GGA-PBE predicts that orthorhombic Na₂PtO₂ (Immm) (-2.4% biaxial strain parallel to (001)) has a computed band-gap energy of 1.45 eV.

PET-OMat-S+D3(BJ) (machine-learned potential) gives orthorhombic ordered MoS₁.₅Se₀.₅ (Imm2) (+3% biaxial strain parallel to (001)) a V/N of 18.9 Å^3/atom.